First-principles data

formula & case & theory & remark & result \\
\hline
amorphous SiO2 bearing 4.1 silicon-bound CH3 groups per square nanometer & C atom (in C3H6O; bonded to O and 2 C, and to C of the surface) of reacted acetone (turned into C4H9O (with CH3 from the slab, on Si)), coverage 0.69 × 10¹⁴ cm⁻² & PBEsol ΔSCF on r2SCAN+rVV10 geometries & not checked against measurements; one small patch, and a learned potential made the glass; other products may be lower & core-level C 1s binding-energy shift (relative to C bonded to O and 2 C in gaseous acetone) -1.74 eV \\
free pair of neutral nitrogen and selenium atoms & μ < 0 if Se is δ−, lowest-energy electronic solution found & scalar-relativistic r2SCAN & - & dipole moment (0.4 Å apart) -0.69 D; dipole moment (0.45 Å apart) 0.31 D; dipole moment (0.5 Å apart) 1.21 D; dipole moment (0.6 Å apart) -2.00 D; dipole moment (0.7 Å apart) -2.49 D; dipole moment (0.8 Å apart) -0.25 D \\